Sr3Ga3Si2SbO14 (space group P321), Cd_Ga, 16.7% Cd
functional: r2SCAN+D4
calculated widest gap near the Fermi level: 3.543 eV
calculated gap between filled and empty levels: 0.405 eV

tetragonal zircon BVO, Y_Bi, 1 in 6
functional: r²SCAN
calculated widest gap near the Fermi level: 2.826 eV
calculated gap between filled and empty levels: 2.826 eV

Cs2Li3At5 (space group C2/m), Mn_Li (6-fold site), 1 in 9
functional: HSE06
calculated widest gap near the Fermi level: 2.329 eV
calculated gap between filled and empty levels: 0.865 eV
net spin moment of the cell: 6 μB
largest spin moment on one atom: 5.407 μB

Zn4S2SeTe (space group I-4), Sb_Se, 1 in 5
functional: r2SCAN+rVV10
calculated widest gap near the Fermi level: 1.340 eV
calculated gap between filled and empty levels: 0.334 eV

cubic perovskite KTO
functional: HSE06
calculated widest gap near the Fermi level: 3.531 eV
calculated gap between filled and empty levels: 3.531 eV
experiment: band gap = 3.5 eV (perovskite, approximate)

BaCoP2O7 (space group P-1)
functional: HISS
calculated widest gap near the Fermi level: 6.419 eV
calculated gap between filled and empty levels: 6.419 eV
largest spin moment on one atom: 2.695 μB

PTO (space group P2_1/m), neutral V_O (2-fold site), 30-atom cell
functional: HSE06
calculated widest gap near the Fermi level: 1.983 eV
calculated gap between filled and empty levels: 1.952 eV

bridgmanite (MgSiO3) (space group Pnma), Na substituting for Mg, 1 in 8
functional: HSE06
calculated widest gap near the Fermi level: 6.442 eV
calculated gap between filled and empty levels: 1.222 eV
net spin moment of the cell: 1 μB
largest spin moment on one atom: 0.578 μB
experiment: undoped MgSiO3 (enstatite, Pbca): band gap = 8.8 eV (300 K, normal-incidence specular reflectance)

Bi5SbS4Te5 (space group P3m1)
functional: HSE06+D3(BJ)
calculated widest gap near the Fermi level: 0.452 eV
calculated gap between filled and empty levels: 0.452 eV

MgZn7S4Se4 (space group P3m1), neutral Li_i, 48-atom cell
functional: r2SCAN+D3(BJ)
calculated widest gap near the Fermi level: 1.800 eV
calculated gap between filled and empty levels: 0.000 eV

InGa3Se3S (space group R3m), neutral Ga_Se (site 1 of 3), 32-atom cell
functional: HSE06+D3(BJ)
calculated widest gap near the Fermi level: 0.412 eV
calculated gap between filled and empty levels: 0.000 eV

RbMgBO3 (space group P213), neutral Li interstitial, 24-atom cell
functional: HSE06
calculated widest gap near the Fermi level: 4.407 eV
calculated gap between filled and empty levels: 0.994 eV
net spin moment of the cell: 1 μB
largest spin moment on one atom: 0.092 μB

Cu2In2SiS6 (space group Cc), neutral Cu vacancy (site 1 of 2), 44-atom cell
functional: HSE06
calculated widest gap near the Fermi level: 1.448 eV
calculated gap between filled and empty levels: 0.000 eV
largest spin moment on one atom: 0.255 μB

germanium carbide (space group P6_3/mmc)
functional: GW (G₀W₀@PBE)
calculated widest gap near the Fermi level: 0.284 eV
calculated gap between filled and empty levels: 0.284 eV

ferroelectric lithium tantalate, Sc_Ta, 1 in 14
functional: revM11
remark: doubtful
calculated widest gap near the Fermi level: 6.016 eV
experiment: undoped LiTaO3 (R3c): band gap = 4.8 eV

K2NiF4-type dicalcium silicate, substitutional vanadium on the Si site, 1 in 9
functional: r2SCAN+D3(BJ)
remark: doubtful
calculated widest gap near the Fermi level: 1.567 eV

Sr4Bi2O (space group P2_1/m), neutral V_Sr (site 3 of 3), 28-atom cell
functional: r2SCAN+D3(BJ)-ATM
calculated widest gap near the Fermi level: 0.580 eV
calculated gap between filled and empty levels: 0.580 eV

MgCu2SiS4 (space group Pmn21)
functional: HSE06
calculated widest gap near the Fermi level: 3.071 eV
calculated gap between filled and empty levels: 3.071 eV
experiment: band gap = 3.2 eV (orthorhombic)

Y2Sc3GaN6 (space group C2/m)
functional: HSE06
calculated widest gap near the Fermi level: 1.361 eV
calculated gap between filled and empty levels: 1.361 eV

Cd3Zn3Se5Te (space group P3m1), Cl_Se (site 2 of 5), 1 in 15
functional: PBEsol
calculated widest gap near the Fermi level: 0.303 eV
calculated gap between filled and empty levels: 0.000 eV

Sc5AlN6 (space group P-3m1), Y_Sc (site 3 of 3), 1 in 20
functional: HSE06
calculated widest gap near the Fermi level: 1.089 eV
calculated gap between filled and empty levels: 1.089 eV

ScVP2O8 (space group C2/m)
functional: HSE06
remark: doubtful
calculated widest gap near the Fermi level: 3.392 eV

YSc2AlN4 (space group R-3m), neutral Sc-on-Y antisite, 32-atom cell
functional: HSE06
calculated widest gap near the Fermi level: 1.171 eV
calculated gap between filled and empty levels: 1.171 eV

K2InBiCl6 (space group R3)
functional: LDA
calculated widest gap near the Fermi level: 2.294 eV
calculated gap between filled and empty levels: 2.294 eV

Ge2As2Te5 (space group P-3m1)
functional: HSE06
calculated widest gap near the Fermi level: 0.495 eV
calculated gap between filled and empty levels: 0.495 eV

K2Sb2SeTe3 (space group P1)
functional: LDA
calculated widest gap near the Fermi level: 0.911 eV
calculated gap between filled and empty levels: 0.911 eV

Rb2AgCl7 (space group C2/m), neutral V_Cl (next to 2 Cl), 40-atom cell
functional: PBEsol
remark: doubtful: the result may have an error that comes from the set-up or the analysis
calculated widest gap near the Fermi level: 0.543 eV

InGa4P4As (space group Cm)
functional: HSE06
calculated widest gap near the Fermi level: 2.085 eV
calculated gap between filled and empty levels: 2.085 eV

Cd3HgZn3S7 (space group R3m), neutral V_Cd (site 2 of 3), 42-atom cell
functional: HSE06
remark: doubtful: the moment doesn't fit the electron count, so bands are partly filled on this k-mesh
calculated widest gap near the Fermi level: 1.518 eV
calculated gap between filled and empty levels: 0.000 eV
net spin moment of the cell: 1 μB
largest spin moment on one atom: 0.387 μB

HfSnPtSe6 (space group Cm), neutral H interstitial, 27-atom cell
functional: HSE06+D3(BJ)
calculated widest gap near the Fermi level: 1.297 eV
calculated gap between filled and empty levels: 0.000 eV

ilmenite-type ZnGeO3 (space group R-3)
functional: r2SCAN0
calculated widest gap near the Fermi level: 5.628 eV
calculated gap between filled and empty levels: 5.628 eV

NaSr2RuO6 (space group P21/c)
functional: HSE06
remark: doubtful
calculated widest gap near the Fermi level: 1.058 eV